Simulation summary

r2SCANh predicts that Sr₂Ce₂O₅ (space group Cmcm, no. 63) (remark: the magnetic order is undecided) has a net moment of 0.2 μB/atom.
the study of a defect in HSE06 (on r2SCAN's structures) gives a S monovacancy in Cd₂GeS₄ (space group I4̄, no. 82) a defect's donor level by HSE06, below the conduction-band bottom of 1.68 eV, a defect's acceptor level by HSE06, above the valence-band top of 2.62 eV and a distance of the anion vacancy's deepest level from a band edge, by HSE06 of 1.13 eV.
r2SCANh predicts that In₂WO₆ (space group P321, no. 150) has a volume of 12 Å³/atom.
r2SCAN+rVV10 predicts that NaSiSe₂ (space group P2/c, no. 13) has a bulk modulus of 23 GPa.
PBEsol predicts that CaTbFe₂Si₄ (space group Pm, no. 6) has an energy of formation of -0.7 eV/atom.
r2SCAN predicts that a (131)-oriented surface of WSi₂ (space group Cccm, no. 66) has a surface energy of 2.4 J/m2.
HSE06 predicts that HgAl₂F₆ (space group Fd3̄m, no. 227) has a theoretical band gap of 5.0 eV.
r2SCAN predicts that a (102)-oriented surface of LaYCu₂O₂Se₂ (space group P4mm, no. 99) has a surface energy of 0.6 J/m2.